Simulation summary

SnCaN2 in R-3m (carriers: electrons) was studied in PBEsol, with the gap widened to HSE06's, where its electronic dielectric constant with a scissor shift to the HSE06 band gap equals 6.4 and its static dielectric constant with the band gap corrected to the HSE06 value equals 22.3.